Compound	Space group	System	Theory	Remark	Result
tetragonal Li2AgAsS4	I-42m, #121	-	PBEsol+D3(BJ)	-	heat of formation -0.64 eV per atom
orthorhombic NbSi4C5	Imm2, #44	-	DFT (LDA)	-	V/N 10.8 Å³ per atom
cubic CdThF6	Fm-3m, #225	-	DFT-PBEsol	-	V/N 21.9 Å³ per atom
monoclinic rubidium hydrosulfide (RbHS)	P2_1/m, #11	(010)-plane biaxial strain: -0.75%	DFT-r2SCAN	-	lowest zone-center optical phonon frequency (negative if imaginary) 35.68 cm^-1; mean electronic dielectric constant ε_∞ 2.660; polarization-averaged long-wavelength refractive index 1.631
monoclinic HfMoSn2S8	C2/m, #12	(010)-plane biaxial strain: -0.75%	DFT-PBEsol	-	average DOS within approximately ±0.4 eV of the Fermi level 0.449 states/eV per atom; strain energy E_s 0.641 meV atom⁻¹; average in-plane stress (tensile positive) -0.600 GPa
monoclinic Sn3SiGe4	Cm, #8	at 2 GPa	PET-OMAD-S (machine-learned potential)	-	lowest zone-center optical phonon frequency (negative if imaginary) 20.90 cm^-1
Mg2ZnCd3Se2Te4	C2	-	PET-OMat-S (machine-learned potential)	-	v_t (polycrystal) 1.784 km s⁻¹; θ_D^el 187.2 K
trigonal BaSnWO6	P312, #149	-	DFT-PBEsol	-	directionally averaged hole effective mass (harmonic mean) 1.917 m_e; G_H 34.79 GPa; VRH Young's modulus 92.13 GPa; C11 193.2 GPa; C12 105.2 GPa
monoclinic RuGe2	C2/m, #12	at 20 GPa	r²SCAN+SOC	-	V/N 14.1 Å³ per atom
tetragonal ScAu4	I4/m, #87	+0.8% axial strain in the [110] direction	DFT-PBEsol	without LO-TO splitting	highest optical phonon frequency at Γ 222 cm^-1
trigonal Cd3HgSTe3	P3m1, #156	-1.5% axial strain in the [11-20] direction	SOGGA11-X	-	calculated minimum vertical band gap 2.054 eV; strain energy E_s 1.119 meV atom⁻¹; uniaxial stress (+ tensile, − compressive) -0.707 GPa
cubic Mn3Fe	Pm-3m, #221	-	mBEEF	-	calculated electronic band gap 0.00 eV
tetragonal LaIrGe2Si	I4mm, #107	-	DFT-HSE06	doubtful: it includes the strain energy of another functional's geometry	heat of formation -0.85 eV per atom
tetragonal Zr6CO5	P4/mmm, #123	-	SevenNet-l3i5 (machine-learned potential)	-	heat of formation -2.06 eV per atom
monoclinic MgYCuAsP	Cm, #8	-	MACE-MPA-0 (machine-learned potential)	-	bulk modulus B_0 65 GPa
monoclinic KTlS	P2_1/m, #11	-	DFT-PBEsol	-	CBM effective mass 0.42 m_e
HfCuZn6	P4/mmm	-	DFT-HSE06	without LO-TO splitting	highest optical phonon frequency at Γ 198 cm^-1
rhombohedral Li2AgInCl6	R3, #146	-	DD-r²SCANH	-	calculated electronic band gap 5.20 eV
rhombohedral LiBrF6	R-3m, #166	-	rSCAN	doubtful: it includes the strain energy of another functional's geometry	heat of formation -1.40 eV per atom
orthorhombic CaHfNb2B8	Immm, #71	-	PET-OMat-S (machine-learned potential)	-	lowest zone-center optical phonon frequency (negative if imaginary) 159.4 cm^-1
monoclinic Mg3Pd6Ag2Au	C2/m, #12	-	DFT-r2SCAN	-	V/N 15.8 Å³ per atom
GdMnCo4	F-43m	-	OFR2	not the ground state	average DOS within approximately ±0.2 eV of the Fermi level 1.109 states/eV per atom; spin polarization near E_F -78.21 %; maximum atom-resolved spin moment 6.547 Bohr magnetons
Na2TeO3	P321	-	DD-r²SCANH	-	calculated electronic band gap 5.91 eV
monoclinic K4AuBr2Cl	P2/m, #10	-	DFT (LDA)	-	V/N 30.9 Å³ per atom